Simulation summary

crystal  method  calculated direct band gap [eV]
pyrite-type ZnO$_2$  TPSS  2.610